Within r²SCAN+rVV10, the reaction Ta-O + H2 → Ta-H + H-O of one molecule with one Ta-O bond in amorphous Ta2O5 (at one 1.95 Å bond picked as typical, with the attacked Ta bonded to 6 O, and the leaving O to 2 Ta at an angle of 145° to the bond) (remark: this method missed its lab check on reaction energies; a learned potential made the glass; other bonds change too; the search is unsure in glasses with a metal; reducing the cations instead may be far more favourable; the attacked bond doesn't fully break) is found to have an overall reaction energy from the free gas molecule and guest-free glass to the product (negative if downhill) of 1.38 eV. Within rev-vdW-DF2, the reaction cyclo[CH(O)CHCHCHCHCH]* + O* → cyclo[CCHCH(O)CHCHCH]* + OH* on Ir(111) (remark: not checked against measurements) is found to have a reaction energy at infinite separation of the adsorbed species of 0.80 eV. The reaction [S]* + Ru(EtCp)2 → EtCp* + [S]Ru(EtCp) (Ru(EtCp)2 = bis(ethylcyclopentadienyl)ruthenium) at a full inhibitor layer of benzenethiol (bound by PhSH → C6H5* + S* + ½ H2; 1.9 per nm²) on bare (0001) face of ruthenium (1.57 nm² surface unit cell) was studied in optB88-vdW//r²SCAN+rVV10 (remark: not checked against measurements; the separated products may be too high), where its overall reaction energy, separated reactants to separated products equals 4.13 eV. Within rev-vdW-DF2, CH3C(C)CH2(ads) → CH3C(C)CH(ads) + H(ads) on Si-terminated TaSi2(10-12) (remark: not checked against measurements; the surface itself rearranges) is found to have a reaction energy at infinite separation of the adsorbed species of -0.38 eV.